r²SCAN predicts that a (031)-oriented surface of La₃ZnO (Imma, no. 74) (remark: perhaps lowered by a distortion) has a specific surface energy of 0.9 J m⁻².

r2SCAN+rVV10 gives fluorosulfonyl azide (Cc, no. 9) a magnitude of the lattice energy of 62.2 kJ/mol.

GGA-PBEsol predicts that HfCoAs (Pnma, no. 62) has a D_calc of 12.00 g/cc, an E_hull (compound itself excluded from the hull) of -176 meV/atom and a total density of states (TDOS) at EF of 0.12 per eV per atom.

r²SCAN predicts that Hf4TlN2 (Cmcm) has a B0 of 181 GPa.

HSE06 predicts that Al₂Te₄O₁₁ (P2₁/c, no. 14) (remark: without LO-TO splitting) has a highest optical phonon frequency at Γ of 866 1/cm.

DD-r2SCANH with spin-orbit coupling gives Ga₃AlP₄ (I-42m, no. 121) a DD-r2SCANH minimum direct gap minus fundamental gap of 0.04 eV.

r2SCAN, against HSE06's band edges gives Cu at the Al position in In₃AlP₄ (P-43m, no. 215) a donor level below the CBM of 1.89 eV and a deepest defect level measured from the nearest band edge of 0.97 eV.

r2SCAN+rVV10 predicts that SrCuGa (P2₁3, no. 198) has a calculated electronic band gap of 0.0 eV.

r2SCAN+U predicts that calcium pyrovanadate (C2/m, no. 12) has a calculated energy gap Eg of the lithium-filled host of 1.36 eV.

r²SCAN gives the (110) surface of Os3PtAl4 (P4/mmm) a specific surface energy of 2.3 J m⁻².

r²SCAN predicts that Ni₅InAl₄ (P4/mmm, no. 123) has a net magnetization of 0.0 μB/atom.

r²SCAN gives AgCd₂AlO₄ (Pmn2₁, no. 31) a shear modulus of 21 GPa and a Young's modulus (Y) of 60 GPa.

r²SCAN gives sulvanite copper niobium selenide (P-43m, no. 215) a lowest energy change on exchanging the positions of two dissimilar atoms of 3.07 eV.

r²SCAN gives the (010) surface of Sc5Rh2Al4 (Pbam) a specific surface energy of 1.6 J m⁻².

r²SCAN gives the (001) surface of Cu3SiSe4 (I-42m) a specific surface energy of 0.5 J m⁻².

r2SCAN+rVV10 predicts that ScZr₂Sb (I-4, no. 82) has a B0 of 96 GPa.

r²SCAN predicts that a (013)-oriented surface of Cs₂AgTaSe₄ (Fddd, no. 70) has a specific surface energy of 0.2 J m⁻².

r²SCAN gives Hf₈O₁₅ (P1, no. 1) (non-spin-polarized) a V/N of 12 Å³/atom.

a search for surface states (r2SCAN+rVV10) gives zinc aluminum telluride (I-4, no. 82) (remark: may differ on a face or cut of like energy) a calculated in-gap extent of unoccupied surface states below the bulk CBM of 0.00 eV, a calculated energy by which filled surface states extend into the bandgap of 0.58 eV and a calculated energy range of the band gap covered by surface states of 0.58 eV.

r²SCAN predicts that CuMg₂InS₄ (I-42m, no. 121) has a shear modulus of 23 GPa and a Young's modulus (Y) of 62 GPa.

the study of doping limits (r2SCAN, against HSE06's band edges) gives CaV2O6 (C2/m) an n-type doping limit below the conduction band minimum of 0.45 eV and a Fermi-level limit for hole doping, measured upward from the top of the valence band of 1.96 eV.

r²SCAN predicts that a (10-14)-oriented surface of HfTiC₂ (R-3m, no. 166) has a workfunction of 4.3 eV.

r²SCAN gives MgCuGa (Amm2, no. 38) a ΔEf of -0.2 eV atom⁻¹.

r2SCAN+rVV10 gives a (001)-oriented surface of Nb₃S₂ (I4/mmm, no. 139) a workfunction of 4.2 eV.